We ran DD-PBE0 on HSE06 geometries on a pair made of Hf-site Sn and Hf-site W (Sn$_{Hf}$–W$_{Hf}$) in baddeleyite-type HfO$_{2}$ (charge -2, spin 1, about C1 symmetry, nucleus: O with 2 Hf at 2.05 to 2.09 Å and 1 W at 2.08 Å, 2.08 Å from the atom with the most spin) and found that its ¹⁷O A$_{iso}$ is 2.23 MHz, its ¹⁷O dipolar hyperfine coupling T (A∥ = a$_{iso}$ + 2T) is -2.76 MHz, its ¹⁷O C$_{Q}$ is -3.01 MHz and its N↑ − N↓ in the atom's Voronoi cell is 0.081 electrons.